First-principles data

Q: What does optPBE-vdW give for a Zn-for-Ga substitution (Zn_Ga) in Ag2 Ca4 Ga1 In1 (#166) (1 in 4)?
A: The DOS near EF (about ±0.4 eV) is 0.662 states/eV per atom.